Computed values

1. ordered V<sub>2</sub>In<sub>0.5</sub>Al<sub>0.5</sub>C(11-20) surface (P-6m2, hexagonal), 5.9 Å thick layer: r2SCAN mean density of states in a window of roughly ±0.2 eV centred on E<sub>F</sub> 0.541 states/eV per atom
2. Pt<sub>2</sub>Ag<sub>3</sub>(10-11) surface (R-3m, rhombohedral), 7.2 Å thick layer: optB88-vdW mean density of states in a window of roughly ±0.2 eV centred on E<sub>F</sub> 0.523 states/eV per atom
3. Fe4Co (Fmmm): r²SCAN+rVV10 mean density of states in a window of roughly ±0.2 eV centred on E<sub>F</sub> 0.485 states/eV per atom, spin polarisation of the electronic states near the Fermi level -47.58 %, max. atomic spin moment m<sub>s</sub> 2.793 μ_B
4. Sr<sub>3</sub>Cu<sub>2</sub>In<sub>4</sub>(1 1 0) surface (C2/m, monoclinic), 17.2 Å thick layer: PBEsol (remark: doubtful: the cells may differ in a second way, such as a distortion that only some of them made, so their differences needn't come from the stated change) mean density of states in a window of roughly ±0.2 eV centred on E<sub>F</sub> 0.654 states/eV per atom